Simulation summary

HfAg5 (P4/mmm); optB88-vdW; bulk modulus 93 GPa
GaInSSe (R3m); PET-OMat-S (machine-learned potential); bulk modulus 23 GPa
AgInGe2O6 (R3); SevenNet-0 (machine-learned potential); bulk modulus 126 GPa
Sr2AgP (R-3m); DFT-PBEsol; bulk modulus 29 GPa
BaLaAuTe3 (Cmcm); DFT-PBEsol; bulk modulus 38 GPa
NiB4 (R-3m); SG4; bulk modulus 265 GPa
CrCo2Ni2 (C2/m); MEAM (force field); bulk modulus 199 GPa
CrB-type ZrSi; DFT-r2SCAN; bulk modulus 149 GPa